a regular As-As bond near the interface of Al2O3 on As-terminated In0.5Ga0.5As(001) (1.2 Å into the In0.5Ga0.5As from interface 2, the lower As-terminated (001) face of In0.5Ga0.5As against Al2O3, at a site bonded to 1 Al + 1 As + 1 Ga + 1 In) was studied in HISS (remark: one site in one model; shallow levels aren't counted; a lower state of another sort isn't counted), where its stable charge across the gap of In0.5Ga0.5As equals 0.00 e.